Calculated properties

* C6H12Se2 (P-1): HSE06+D3 (remark: doubtful) hole mass (harmonic mean over directions) 4.739 m_e
* cubic F1 N1 Si1 Sn1 Sr6 (F-43m, no. 216): DFT (PBEsol) (remark: without LO-TO splitting) top optical phonon 393 cm⁻¹
* orthorhombic yttrium iron carbide Y₂FeC (Immm, no. 71), (001) biaxial strain, ε = -0.5%: DFT (PBEsol) computed band gap 0.00 eV
* Cs4HClBr2 (P2/m): DFT (PBEsol) computed band gap 3.23 eV
* monoclinic Ba2 Bi1 Cu2 O1 P1 (Cm, no. 8): DFT (PBEsol) volume 23.3 Å³ per atom
* rhombohedral UCo₃ intermetallic (R-3m, no. 166): DFT (r2SCAN) volume 12.8 Å³ per atom
* triclinic CH₇F₅N₆O₂S (P-1, no. 2), at 3 GPa: r2SCAN+D3(BJ) (remark: doubtful) mean electron mass 6.50 electron masses
* triclinic tetrathiafulvalene (C₆H₄S₄), at 1 GPa: DFT (LDA) hole mass (harmonic mean over directions) 2.161 m_e
* orthorhombic Ti₄PtNiAl₆ intermetallic (Imm2, no. 44): mBEEF density of states within about 0.4 eV of the Fermi level 0.660 states/eV per atom
* tetragonal Ac2 Hf1 N2 S2 (I4/mmm, no. 139): WC onset of strong absorption (10 per μm) 2.596 eV, reflectance at 589 nm 27.62 %, refractive index at 589 nm 3.193, extinction coefficient at 589 nm 0.253, refractive index at 193 nm 2.345, extinction coefficient at 193 nm 1.991
* Li2Ga2SiS6 (Cc), on the lattice of Li2In2SiS6: RS-DDH computed smallest direct gap 4.120 eV
* tetragonal Ir₂CoAl₄ intermetallic (P4/mmm, no. 123), in the Cu₂CoAl₄ lattice: r2SCAN+rVV10 density of states within about 0.2 eV of the Fermi level 0.321 states/eV per atom, spin polarisation near the Fermi level 39.02 %, largest spin moment on one atom 0.732 μB